Calculated properties

Formula; Space group; Case; Theory; Remark; Result
rhombohedral vanadium molybdenum oxide (VMoO₂); R3̄m, no. 166; -; r2SCAN meta-GGA; -; B0 247 GPa
orthorhombic Zr₃Ga₅ intermetallic; Cmcm, no. 63; (111)-oriented surface; r2SCAN meta-GGA; -; fluorine adsorption energy calculated with the r²SCAN functional -1.936 eV
trigonal nickel zinc silicide (Ni₂ZnSi₂); P3̄m1, no. 164; (0001)-oriented surface; r2SCAN meta-GGA; -; non-dissociative H₂O adsorption energy with the r2SCAN functional -0.33 eV
Pd5GeSb; P4/mmm; -; r2SCAN meta-GGA; -; formation energy -0.45 eV per atom
trigonal Ta₃SI₃Br₄; P3m1, no. 156; -; DD-r2SCANH with spin-orbit coupling; -; bandgap difference (lowest direct − fundamental, DD-r2SCANH) 0.00 eV
monoclinic Ti₆BN₃; P2₁/m, no. 11; -; r2SCAN meta-GGA; -; formation energy -1.37 eV per atom
orthorhombic CaCdGa intermetallic; Pnma, no. 62; -; r2SCAN+rVV10; -; volume per atom 23.0 Å^3/atom
monoclinic BaPbSi₂O₆; P2₁, no. 4; -; r2SCAN meta-GGA; -; "ρ_calc 5.21 g/cm^3; energy above the convex hull of competing phases 20 meV atom⁻¹; cohesion energy 5.93 eV per atom"
tetragonal hafnium gallium phosphide (Hf₄GaP); P4/mcc, no. 124; (221)-oriented surface; r2SCAN+rVV10; -; surface energy σ 2.51 J/m²
monoclinic GdMoO₄Cl; C2/m, no. 12; (001)-oriented surface; r2SCAN meta-GGA; -; ionization potential (IP) 8.57 eV
tetragonal yttrium gallium aluminum arsenide (YGa₁₅Al₁₆As₃₂); I4̄2m, no. 121; (103)-oriented surface; r2SCAN meta-GGA; may be polar; surface energy σ 1.01 J/m²
rhombohedral Ir₃Al₄ intermetallic; R3̄m, no. 166; (112̄0)-oriented surface; r2SCAN meta-GGA; -; E_vac − EF 4.91 eV
tetragonal potassium mercury tin telluride (K₂HgSnTe₄); I4̄2m, no. 121; -; the study of doping limits (r2SCAN, against HSE06's band edges); -; n-type doping limit below the CBM -0.31 eV
tetragonal lanthanum palladium tin antimonide (La₁₆Pd₁₅SnSb₃₂); I4̄2m, no. 121; (101)-oriented surface; r2SCAN+rVV10; -; surface energy σ 0.96 J/m²
orthorhombic TbFeAl intermetallic; Amm2, no. 38; (100)-oriented surface; r2SCAN meta-GGA; -; surface energy σ 1.40 J/m²
BaSr23Sn4O32; Cmmm; -; r2SCANh; -; magnetic moment per atom 0.00 μB per atom